First-principles data

bare Mo(110), C atom (bonded to F and 2 C, and to Mo of the surface) of intact adsorbed hexafluorobutadiene, coverage 0.89 per nm² by r2SCAN on r2SCAN+rVV10 geometries (remark: at best metastable, as a reacted form is lower) → ground-state Bader charge of C 0.53 e, net Bader charge of the core-ionized carbon atom, core-hole charge included -0.59 e, adsorbate Bader electron gain in the core-hole state (overstates charge transfer) 0.85